DFT results

OsSb2 in Pnnm / a learned potential, Reuss's bound at 300 K, on a structure that the potential relaxed and DFT didn't / MLIP-predicted bulk modulus (Reuss average) at 300 K: 139.5 GPa
Y₂TiNb₃N₈ in Cm, no. 8 / r2SCAN / ρ_calc: 6.33 g/cm^3 / formation energy with respect to competing phases: -2 meV atom⁻¹ / E_coh: 6.56 eV/atom / density of states at the Fermi level: 0.08 per eV per atom
ScTiCN in P4/mmm, no. 123 / r2SCAN / shear modulus G: 185 GPa / Young's modulus of elasticity: 438 GPa
CuBe₂AlTe₄ in I-4, no. 82 / r2SCAN+rVV10 / net magnetization: 0.00 μB per atom
NaLiMo2O4 in C2/m / r2SCAN+U / lowest zone-center optical mode frequency found in either magnetic configuration: 110 cm-1 / spin-induced phonon frequency shift at the Gamma point: 70 cm-1
K₅Ni₆O₁₂ in P1, no. 1 / r2SCAN+U / formation energy: -1.19 eV/atom
BeTe in P6₃mc, no. 186 / evGW0 from r2SCAN / evGW0 direct band gap: 4.30 eV; vs measured: BeTe (F-43m): smallest direct gap 4.1 eV (298 K)
Ca₃P₂F₄ in Pmm2, no. 25 / r2SCAN / ρ_calc: 2.90 g/cm^3 / formation energy with respect to competing phases: 65 meV atom⁻¹ / E_coh: 4.92 eV/atom / density of states at the Fermi level: 0.07 per eV per atom
FeGa₂N₃ in I-4m2, no. 119 / r2SCAN / mean atomic volume: 11.3 Å³ per atom
Sr₂SiO₄ in Pnma, no. 62 / r2SCAN / formation energy: -3.24 eV/atom; vs measured: formation enthalpy -2305 kJ/mol (orthorhombic, 298 K)
Lu₄Sc₄OsIr₇ in P-43m, no. 215 / PBEsol / net magnetization: 0.00 μB per atom
Cd₃In in Pm-3m, no. 221 / r2SCAN+rVV10 / mean atomic volume: 22.2 Å³ per atom
GaCrVO₄Cl in P-1, no. 2 / r2SCAN+U / maximum on-site magnetic moment: 2.38 μB / magnetization: 0.00 T / energetic preference for ferromagnetism over the lowest-lying alternative ordering: -1 meV per magnetic atom
W₈CuAl₅ in P4/mmm, no. 123 / r2SCAN / shear modulus G: 93 GPa / Young's modulus of elasticity: 244 GPa
Li₄In₇AlGe₄Sb₄ in R3m, no. 160 / r2SCAN+rVV10 with the gap of HSE06, with independent particles / extinction coefficient k of the film at 365 nm: 2.60 / real part of the film's complex refractive index at 365 nm: 4.05
Ga₁₁Ti₂V₁₁O₄₈ in P1, no. 1 / r2SCAN / mean atomic volume: 9.8 Å³ per atom